Crystal; Case; Method; Remark; Result
aqueous equilibrium [Zr(OH)4(H2O)2] + HSO3⁻ + H⁺ ⇌ [Zr(SO3)(OH)2(H2O)4]; ligand, in any protonation state: sulfite; LC-ωPBE-D3(BJ)/SMD//B3LYP-D4 with no outer waters and a literature proton hydration energy; not checked against measurements, and ωB97M-V/SMD's mean absolute error on binding constants is 8.1 log units; logarithm of the equilibrium constant (log_10 K) at 25 °C 7.9
the aqueous equilibrium [Ti(OH)4(H2O)2] + HCO3⁻ + H⁺ ⇌ [Ti(HCO3)(OH)3(H2O)2] + H2O; ligand, in any protonation state: carbonate; ωB97M-V/C-PCM//B3LYP-D4 with no outer waters and a literature proton hydration energy; not checked against measurements, and ωB97M-V/SMD's mean absolute error on binding constants is 8.1 log units; logarithm of the equilibrium constant (log_10 K) at 25 °C 9.8
aqueous ligand substitution [Zr(C2H4NO2)(OH)3(H2O)] + C2H5NO2 → [Zr(C2H4NO2)2(OH)2(H2O)] + H2O; ligand, in any protonation state: glycinate; LC-ωPBE-D3(BJ)/SMD//B3LYP-D4 with no outer waters; not checked against measurements, and ωB97M-V/SMD's mean absolute error on binding constants is 8.1 log units; logarithm of the equilibrium constant (log_10 K) at 25 °C 3.2
reaction [CrO3(OH)]⁻ + H2O2 ⇌ [CrO2(O2)(OH)]⁻ + H2O in aqueous solution; ligand, in any protonation state: peroxide; LC-ωPBE-D3(BJ)/SMD//B3LYP-D4 with no outer waters; not checked against measurements, and ωB97M-V/SMD's mean absolute error on binding constants is 8.1 log units; logarithm of the equilibrium constant (log_10 K) at 25 °C 2.0
reaction [WO3(OH)]⁻ + H4SiO4 ⇌ [WO3(H3SiO4)]⁻ + H2O in aqueous solution; ligand, in any protonation state: silicate; ωB97M-V/C-PCM//B3LYP-D4 with no outer waters; not checked against measurements, and ωB97M-V/SMD's mean absolute error on binding constants is 8.1 log units; logarithm of the equilibrium constant (log_10 K) at 25 °C 1.1
reaction [TeO(OH)5]⁻ + H4SiO4 ⇌ [TeO(H3SiO4)(OH)4]⁻ + H2O in aqueous solution; ligand, in any protonation state: silicate; PBE0-D3(BJ)/SMD//B3LYP-D4 with 12 explicit outer waters; not checked against measurements, and ωB97M-V/SMD's mean absolute error on binding constants is 1.8 log units; logarithm of the equilibrium constant (log_10 K) at 25 °C -3.0
conversion of [SiO2(OH)2]²⁻ and H4SiO4 to [SiO(H2SiO4)(OH)2]²⁻ and H2O in the aqueous phase; ligand, in any protonation state: silicate; r²SCAN-D4/SMD//B3LYP-D4 with 12 explicit outer waters; not checked against measurements, and ωB97M-V/SMD's mean absolute error on binding constants is 1.8 log units; logarithm of the equilibrium constant (log_10 K) at 25 °C 0.5
complexation equilibrium [WOCl(OH)2(H2O)2] + H⁺ + Cl⁻ ⇌ [WOCl2(OH)(H2O)2] + H2O in aqueous medium; -; PBE0-D3(BJ)/SMD//B3LYP-D4 with no outer waters and a literature proton hydration energy; not checked against measurements, and ωB97M-V/SMD's mean absolute error on binding constants is 8.1 log units; logarithm of the equilibrium constant (log_10 K) at 25 °C 8.1
the aqueous equilibrium [HfF(OH)(H2O)5]²⁺ + HF ⇌ [HfF2(H2O)6]²⁺; -; r²SCAN-D4/SMD//B3LYP-D4 with no outer waters; not checked against measurements, and ωB97M-V/SMD's mean absolute error on binding constants is 8.1 log units; logarithm of the equilibrium constant (log_10 K) at 25 °C 9.2
reaction [TeO(OH)5]⁻ + HF ⇌ [TeOF(OH)4]⁻ + H2O in aqueous solution; -; ωB97M-V/SMD//B3LYP-D4 with 12 explicit outer waters; not checked against measurements, and ωB97M-V/SMD's mean absolute error on binding constants is 1.8 log units; "logarithm of the equilibrium constant (log_10 K) at 25 °C 1.7; standard Gibbs free energy of reaction at 25 °C -9.9 kJ/mol"
conversion of aqueous [SnCl3(OH)3]²⁻ to [SnCl4(OH)2]²⁻ and H2O by H⁺ and Cl⁻ ions; -; ωB97M-V/SMD//B3LYP-D4 with no outer waters and a literature proton hydration energy; not checked against measurements, and ωB97M-V/SMD's mean absolute error on binding constants is 8.1 log units; "logarithm of the equilibrium constant (log_10 K) at 25 °C 9.1; standard Gibbs free energy of reaction at 25 °C -52.2 kJ/mol"
reaction [TeOF4(OH)]⁻ + HF ⇌ [TeOF5]⁻ + H2O in aqueous solution; -; PBE0-D3(BJ)/SMD//B3LYP-D4 with no outer waters; not checked against measurements, and ωB97M-V/SMD's mean absolute error on binding constants is 8.1 log units; logarithm of the equilibrium constant (log_10 K) at 25 °C 1.0